First-principles data

An ultrathin sheet of In2BrCl was studied in PET-OMat-S (machine-learned potential) (remark: doubtful: the cell and its end members may not have kept one structure), where its ΔE_mix vs. isostructural 2D InCl and 2D InBr equals 6.438 meV atom⁻¹.